DFT results

Q: What does transition-state theory on optB88-vdW//r²SCAN+rVV10 give for the reaction Ru(CO)3(dmbd·H)* + H2 → RuH(CO)3* + dmbd·H2 on methylated amorphous SiO2 (a model of SiOCH), with 2.8 Si-CH3 and 1.4 OH per nm², carrying the product of O-H* + Ru(dmbd)(CO)3 → O-Ru(CO)3(dmbd·H)* (1.45 nm² cell, gas at 10 Pa) (remark: not checked against measurements; a higher saddle may lie on the way; one patch of a glass that a learned potential made; the slab may have a lower form)?
A: The Arrhenius parameter E_a for the rate constant from the adsorbed state at 250 °C is 1.06 eV, the log10[k(250 °C)/s⁻¹] for the adsorbed precursor state reacting is 1.3, the log10 of the rate constant of the reverse reaction in s⁻¹ at 250 °C is 4.5 and the log10 of the reaction probability per impingement at T = 250 °C is -11.2.

Q: What does transition-state theory on HSE06-D3(BJ)//r²SCAN+rVV10 give for the reaction N-H* + Hf(NMe2)4 → N-Hf(NMe2)3* + HNMe2 (Hf(NMe2)4 = tetrakis(dimethylamido)hafnium) at a full inhibitor layer of acetic acid (bound by AcOH + NH2* → C2H3O2* + NH3; 4.3 per nm²) on amorphous Si₃N₄ film surface with NH₂ and NH site densities of 4.3 and 4.3 nm⁻², respectively (1.16 nm² cell, gas at 10 Pa) (remark: not checked against measurements; its edge-sharing tetrahedra may be unusually reactive; one patch of a glass that a learned potential made; the slab has a lower form; with estimated vibrations)?
A: The Arrhenius parameter E_a for the rate constant from the adsorbed state at 250 °C is 1.47 eV, the log10[k(250 °C)/s⁻¹] for the adsorbed precursor state reacting is -5.0, the log10 of the rate constant of the reverse reaction in s⁻¹ at 250 °C is 9.5 and the log10 of the reaction probability per impingement at T = 250 °C is -17.3.